DFT results

hexagonal AcTeF [P6₃/mmc, hexagonal] was studied in DFT (r2SCAN), where its magnetic moment equals 0.00 μB per atom.
hexagonal CeCo₃B₂ [P6/mmm, hexagonal] was studied in DFT (r2SCAN), where its magnetic moment equals 0.00 μB per atom.
rhombohedral TmAuS₂ [R3̄m, rhombohedral] was studied in DFT (r2SCAN) (remark: 4f moments left out), where its magnetic moment equals 0.00 μB per atom.
Within r2SCAN+U, cubic Mg₇MnO₈ [Fm3̄m, cubic] is found to have a magnetic moment of 0.00 μB per atom.